Calculated properties

reaction of adsorbed N₂H₄ with adsorbed I to produce adsorbed NH₂NH and HI on the Mo/N-terminated (001) surface of β-Mo₂N
functional: rev-vdW-DF2
r(N···H) of the scissile bond in the transition structure: 2.57 Å
d(H–I) at the transition state for the incipient bond: 1.68 Å
magnitude of the imaginary frequency at the transition state in the rigid-slab approximation: 74 cm⁻¹
Q_ads^TS (Bader, net): -0.46 e
zero-point energy contribution to the forward activation barrier: -0.20 eV